Calculated properties

1. Cu$_4$AlSi (P-6m2, No. 187), on the lattice of Ni4AlSi: PBE mean distance to the nearest neighbour 2.358 Å, mean distance from the Cu site to its first shell of neighbours 2.553 Å
2. WS$_2$, ultrathin sheet, +4% biaxial strain in its plane: PBEsol mean distance to the nearest neighbour 2.428 Å, height between the outermost atoms 3.050 Å, shortest distance from S to its first shell of neighbours 2.428 Å, longest distance from S to its first shell of neighbours 2.428 Å